Calculated properties

Within HSE06, monoclinic YLu3Sc4In2N10 (C2) is found to have an energy of mixing from Y2Sc2InN5 and Lu2Sc2InN5 in the C2 structure of -2.195 meV/atom.